First-principles data

In experiments on NbCoSb (F-43m), the density is 8.844 g/cm³ (half-Heusler, polycrystal, from lattice constant, hot pressed at 900 C, X-ray density). Calculations on half-Heusler NbCoSb with GGA-PBEsol yield a ρ of 8.84 g/cc, an energy above the lowest-energy combination of other phases of 146 meV/atom and a density of states at the Fermi energy of 1.39 per eV per atom.

As measured, V (Im-3m) has a density of 5.96 g/cm³ (bcc, 293 K) and a cohesive energy of 515 kJ/mol (heat of atomization). With r²SCAN, we obtain for cubic V (Im3̄m, cubic) a ρ of 6.38 g/cc, an energy above the lowest-energy combination of other phases of -1 meV/atom, an E_coh per atom of 4.65 eV/atom and a density of states at the Fermi energy of 1.67 per eV per atom.

With r²SCAN, we obtain for orthorhombic Th₅Ge₄Se (Immm, orthorhombic) a ρ of 9.06 g/cc, an energy above the lowest-energy combination of other phases of 10 meV/atom, an E_coh per atom of 5.90 eV/atom and a density of states at the Fermi energy of 0.42 per eV per atom.

Experimentally, Sr2PdO3 (Immm) has a density of 6.06 g/cm³ (X-ray density, X-ray powder diffraction). Calculations on Sr2PdO3 (Immm) with r2SCAN+rVV10 yield a ρ of 6.13 g/cc, an energy above the lowest-energy combination of other phases of -39 meV/atom and an E_coh per atom of 5.14 eV/atom.

With r²SCAN, we obtain for ScNiSn (P-62m) a ρ of 7.02 g/cc, an energy above the lowest-energy combination of other phases of -2 meV/atom, an E_coh per atom of 4.60 eV/atom and a density of states at the Fermi energy of 0.29 per eV per atom.

Calculations on hexagonal Zr₂PbN (P6₃/mmc, hexagonal) with r²SCAN yield a ρ of 9.36 g/cc, an energy above the lowest-energy combination of other phases of 44 meV/atom, an E_coh per atom of 5.84 eV/atom and a density of states at the Fermi energy of 0.46 per eV per atom.

Calculations on TmIr2P2 (P4/nmm) with r²SCAN yield a ρ of 12.95 g/cc, an energy above the lowest-energy combination of other phases of 30 meV/atom and a density of states at the Fermi energy of 0.31 per eV per atom.

Calculations on rhombohedral Sn₄Sb₃ (R3̄m, rhombohedral) with rev-vdW-DF2 yield a ρ of 6.68 g/cc, an energy above the lowest-energy combination of other phases of -14 meV/atom and a density of states at the Fermi energy of 0.34 per eV per atom.

Calculations on monoclinic Sr₂ZnOsO₆ (P2₁/c, monoclinic) with r²SCAN yield a ρ of 7.08 g/cc, an energy above the lowest-energy combination of other phases of -3 meV/atom, an E_coh per atom of 5.18 eV/atom and a density of states at the Fermi energy of 0.43 per eV per atom.

With r²SCAN, we obtain for rhombohedral CaHfN₂ (R3̄m, rhombohedral) a ρ of 7.88 g/cc, an energy above the lowest-energy combination of other phases of -183 meV/atom and an E_coh per atom of 6.32 eV/atom.

With r²SCAN, we obtain for tetragonal AgIn₅Se₈ (P4̄2m, tetragonal) a ρ of 5.35 g/cc, an energy above the lowest-energy combination of other phases of 1 meV/atom and an E_coh per atom of 3.15 eV/atom.

Calculations on orthorhombic Sc₂SnTe₄ (Pnma, orthorhombic) with r2SCAN+rVV10 yield a ρ of 5.66 g/cc, an energy above the lowest-energy combination of other phases of 37 meV/atom and an E_coh per atom of 4.20 eV/atom.

Calculations on tetragonal Pb₃SnTe₄ (P4/mmm, tetragonal) with r2SCAN+rVV10 yield a ρ of 7.73 g/cc, an energy above the lowest-energy combination of other phases of 5 meV/atom and an E_coh per atom of 3.28 eV/atom.

In experiments on ZnAl2O4 (Fd-3m), the density is 4.62 g/cm³ (gahnite). Calculations on ZnAl2O4 spinel (Fd-3m) with r2SCAN+U yield a ρ of 4.62 g/cc and an energy above the lowest-energy combination of other phases of -66 meV/atom.

When YOF (R-3m) is measured, the density is 5.23 g/cm³ (rhombohedral, powder, X-ray density, X-ray diffraction). With r²SCAN, we obtain for rhombohedral YOF (R-3m) a ρ of 5.23 g/cc, an energy above the lowest-energy combination of other phases of -28 meV/atom and an E_coh per atom of 6.82 eV/atom.

Calculations on tetragonal Ba₃Sc₂O₆ (I4/mmm, tetragonal) with r²SCAN yield a ρ of 5.38 g/cc, an energy above the lowest-energy combination of other phases of -11 meV/atom and an E_coh per atom of 6.16 eV/atom.

Calculations on tetragonal Ga₂SiTe (I4̄2d, tetragonal) with r²SCAN yield a ρ of 4.75 g/cc and an energy above the lowest-energy combination of other phases of 21 meV/atom.

Calculations on cubic Pd₃CdH (Pm3̄m, cubic) with r²SCAN yield a ρ of 10.92 g/cc, an energy above the lowest-energy combination of other phases of -44 meV/atom, an E_coh per atom of 3.45 eV/atom and a density of states at the Fermi energy of 0.55 per eV per atom.

Calculations on orthorhombic Cr₂SnSeO₈ (Cmmm, orthorhombic) with r2SCAN+U yield a ρ of 5.79 g/cc and an energy above the lowest-energy combination of other phases of 101 meV/atom.

Calculations on monoclinic Cu₂HgSnSe₂S₂ (C2, monoclinic) with optB86b-vdW yield a ρ of 5.99 g/cc and an energy above the lowest-energy combination of other phases of 30 meV/atom.

With r²SCAN, we obtain for monoclinic La₈Ir₄Pd (C2/m, monoclinic) a ρ of 8.07 g/cc, an energy above the lowest-energy combination of other phases of 13 meV/atom and an E_coh per atom of 5.65 eV/atom.

With r²SCAN, we obtain for tetragonal AcCuOS (P4/nmm, tetragonal) a ρ of 7.74 g/cc, an energy above the lowest-energy combination of other phases of -19 meV/atom and an E_coh per atom of 5.54 eV/atom.

Calculations on HgSnAs2 (I-42d) with r2SCAN+rVV10 yield a ρ of 6.93 g/cc, an energy above the lowest-energy combination of other phases of 18 meV/atom, an E_coh per atom of 2.62 eV/atom and a density of states at the Fermi energy of 0.01 per eV per atom.

Calculations on orthorhombic LiSrBS₃ (Pnma, orthorhombic) with r²SCAN yield a ρ of 2.75 g/cc, an energy above the lowest-energy combination of other phases of -3 meV/atom and an E_coh per atom of 4.51 eV/atom.

Experiment gives MgSiO3 (enstatite, Pbca) a density of 3.21 g/cm³ (theoretical density). Calculations on triclinic MgSiO₃ (P1̄, triclinic) with r²SCAN yield a ρ of 3.07 g/cc, an energy above the lowest-energy combination of other phases of 42 meV/atom and an E_coh per atom of 6.01 eV/atom.

With r2SCAN+rVV10, we obtain for Ba2CuAg (R3m) a ρ of 4.89 g/cc and an E_coh per atom of 3.04 eV/atom.

Calculations on trigonal Mg₂Pd₃Sb (P3̄m1, trigonal) with r²SCAN yield a ρ of 8.18 g/cc, an energy above the lowest-energy combination of other phases of 15 meV/atom, an E_coh per atom of 3.70 eV/atom and a density of states at the Fermi energy of 0.34 per eV per atom.

Calculations on orthorhombic PTeO₅ (Pnma, orthorhombic) with r²SCAN yield a ρ of 4.37 g/cc, an energy above the lowest-energy combination of other phases of 63 meV/atom, an E_coh per atom of 4.39 eV/atom and a density of states at the Fermi energy of 0.09 per eV per atom.

With r²SCAN, we obtain for LaWN3 (R3c) a ρ of 9.34 g/cc, an energy above the lowest-energy combination of other phases of -93 meV/atom and an E_coh per atom of 6.47 eV/atom.

With r2SCAN+rVV10, we obtain for tetragonal Cu₂InBSe₄ (I4̄, tetragonal) a ρ of 5.81 g/cc, an energy above the lowest-energy combination of other phases of 44 meV/atom and an E_coh per atom of 3.84 eV/atom.

In experiments on NbC (Fm-3m), the density is 7.85 g/cm³ (face-centred cubic, theoretical density) and the cohesive energy is 1570 kJ/mol (B1). With r2SCAN+rVV10, we obtain for rock-salt NbC a ρ of 7.78 g/cc, an energy above the lowest-energy combination of other phases of -5 meV/atom, an E_coh per atom of 7.91 eV/atom and a density of states at the Fermi energy of 0.35 per eV per atom.

With r²SCAN, we obtain for hexagonal Zr₂N₂Se (P6₃/mmc, hexagonal) a ρ of 6.27 g/cc, an energy above the lowest-energy combination of other phases of -155 meV/atom and an E_coh per atom of 6.58 eV/atom.